Computed values

clean ruthenium (0001) surface, reaction [C4H7O]* + Hf(MeCp)2Me(OMe) → Me* + [C4H7O]Hf(MeCp)2(OMe)* (Hf(MeCp)2Me(OMe) = methoxo(methyl)bis(methylcyclopentadienyl)hafnium) at a full inhibitor layer of butanal (bound by butanal → C4H7O* + ½ H2; 3.8 per nm²), 1.57 nm² supercell, gas pressure 10 Pa / transition-state theory on optB88-vdW//r2SCAN+rVV10 (remark: not checked against measurements; a product has no bond to the surface, and might desorb; an unconfirmed saddle; with estimated vibrations) / log10 of the back-reaction rate constant in s⁻¹ at 250 °C -4.6
amorphous oxide with a metal composition of In:Ga:Zn = 1:3:6, In atom (neighbours O at 2.06, 2.10, 2.11, 2.27 and 2.27 Å; nearest metal Zn at 3.03 Å; 2.48 Å from the defect) at an O vacancy (charge +1; the missing O was bonded to 3 In and 1 Zn; nearest metals In at 2.3 Å, Zn at 2.5 Å, In at 2.5 Å, In at 2.6 Å and In at 3.0 Å) / LAK on r2SCAN geometries (remark: not checked against measurements; a learned potential made the glass; it may ionize in a larger cell; the isotropic part lacks core polarization; this form is never the stable one in HSE06) / A_iso(¹¹⁵In) 109 MHz / principal ¹¹⁵In hyperfine coupling constant of least magnitude 107 MHz / middle eigenvalue of the In-115 hyperfine matrix (ordered by magnitude) 107 MHz / principal hyperfine parameter A_ii of ¹¹⁵In (largest in magnitude) 111 MHz